DFT results

surface dissociation step TiH(NH2)Cl* + * → TiH(NH2)* + Cl* on N/Ti-terminated TiN(100) by rev-vdW-DF2 -> d(Ti–Cl) at the transition state for the bond being cleaved 3.53 Å, ν‡ (magnitude of the imaginary frequency, fixed slab) 76 cm⁻¹, net charge on the adsorbate at the saddle point (Bader partitioning) -0.62 e, ZPVE correction to the forward barrier height -0.02 eV
reaction TiCl4* + Si* → TiCl3* + SiCl* on Si-terminated C54-TiSi2(111) by rev-vdW-DF2 -> d(Ti–Cl) at the transition state for the bond being cleaved 2.46 Å, forming Cl-Si bond distance at the TS 2.43 Å, ν‡ (magnitude of the imaginary frequency, fixed slab) 45 cm⁻¹, net charge on the adsorbate at the saddle point (Bader partitioning) -0.75 e, ZPVE correction to the forward barrier height -0.01 eV